Calculated properties

Within r2SCAN, tetragonal W3P [I-42m, #121] is found to have a magnetic moment of 0.0 μB/atom. tetragonal CdIn2SnAs4 [I-42m, #121] was studied in r2SCAN, where its magnetic moment equals 0.0 μB/atom. Within r2SCAN+rVV10, In8As7P [F-43m] is found to have a magnetic moment of 0.0 μB/atom. Within r2SCAN, NbFeB3 [Cmcm] is found to have a magnetic moment of 0.0 μB/atom. monoclinic Ba2CoO4 [P2_1/c, #14] was studied in r2SCAN+U, where its magnetic moment equals 0.0 μB/atom. Within r2SCAN, Hf3ZrO [Cm] is found to have a magnetic moment of 0.0 μB/atom. Within r2SCAN, rhombohedral Li2MgZnN2 [R3m, #160] is found to have a magnetic moment of 0.0 μB/atom. Within r2SCAN, rhombohedral Hf2CN [R-3m, #166] is found to have a magnetic moment of 0.0 μB/atom. tetragonal Sr2H2ICl [P4mm, #99] was studied in r2SCAN, where its magnetic moment equals 0.0 μB/atom. rhombohedral MgTi3O6 [R-3, #148] was studied in r2SCAN+U, where its magnetic moment equals 0.0 μB/atom. Within r2SCANh, Ruddlesden–Popper Sr3V2O7 [I4/mmm] is found to have a magnetic moment of 0.0 μB/atom. CaMo2O4 [Fd-3m] was studied in r2SCAN+U, where its magnetic moment equals 0.0 μB/atom.